First-principles data

- initially clean Ru(0001) with 4.0 Cl atoms added per nm², recoil ejection of RuCl from the surface, kick along the outward normal to the group fragment of 1 Ru and 1 Cl as a whole with ligands that it shared with its neighbours, which has 9 Ru-Ru and 2 Cl-Ru bonds to the surface and whose Ru lies 1.95 Å below the highest atom, 0.76 nm² cell at 0 K, one trajectory after a recoil of 9.425 eV: r2SCAN molecular dynamics kinetic energy of the fragment of 1 Ru and 1 Cl along the normal (at 15.32 fs) 8.12 eV, kinetic energy of the fragment of 1 Ru and 1 Cl along the normal (at 31.47 fs) 6.59 eV, kinetic energy of the fragment of 1 Ru and 1 Cl along the normal (at 48.91 fs) 5.25 eV, kinetic energy of the fragment of 1 Ru and 1 Cl along the normal (at 69.03 fs) 3.93 eV, kinetic energy of the fragment of 1 Ru and 1 Cl along the normal (at 88.5 fs) 2.89 eV, kinetic energy of the fragment of 1 Ru and 1 Cl along the normal (at 119.14 fs) 1.75 eV